Computed values

When the Σ55 (9-52)[11-2] symmetric tilt grain boundary in fcc Al is calculated with r2SCAN, the min. Al-Al interatomic distance, d_min is 2.55 Å.